Computed values

Task: estimate the r2SCAN+SOC result for a V_Ca^0 center in Ca2Pt4Zn3Sn intermetallic (space group P-4m2) (30-atom supercell).
Answer: density of electronic states g(E) within roughly 0.4 eV on either side of the Fermi level 0.348 states/eV per atom

Q: What does r²SCAN give for platinum nickel selenide (Pt3NiSe8) (space group R-3m)?
A: The density of electronic states g(E) within roughly 0.4 eV on either side of the Fermi level is 0.192 states/eV per atom.

Q: What does r²SCAN give for a Pb_Ga center (next to 6 Ga and 6 Ta) in tantalum molybdenum gallium carbide (Ta3MoGa2C2) (space group P3m1) (1 in every 8 substituted)?
A: The density of electronic states g(E) within roughly 0.4 eV on either side of the Fermi level is 0.410 states/eV per atom.

Task: estimate the BEEF-vdW result for a Lu_Sr center in strontium copper oxide (Sr2Cu3O5) (space group Cmmm) (1 in every 8 substituted).
Answer: density of electronic states g(E) within roughly 0.4 eV on either side of the Fermi level 0.258 states/eV per atom

Task: estimate the rVV10 result for a neutral Br interstitial in RuBr3 (space group P63/mcm) (24-atom cell).
Answer: density of electronic states g(E) within roughly 0.4 eV on either side of the Fermi level 0.642 states/eV per atom

Q: What does r2SCAN+D3(BJ) give for a Ti_Ta center in Ta2Pt9Al intermetallic (space group P4/mmm) (1 in every 4 substituted)?
A: The density of electronic states g(E) within roughly 0.4 eV on either side of the Fermi level is 0.522 states/eV per atom.

Q: What does r²SCAN give for Ti2PdAl8 intermetallic (space group P4/mmm)?
A: The density of electronic states g(E) within roughly 0.4 eV on either side of the Fermi level is 0.452 states/eV per atom.

Q: What does HSE06 give for a V_Pd^0 center (site 1 of 4) in Pd9Al2Bi intermetallic (space group P4/mmm) (48-atom supercell)?
A: The density of electronic states g(E) within roughly 0.4 eV on either side of the Fermi level is 0.402 states/eV per atom.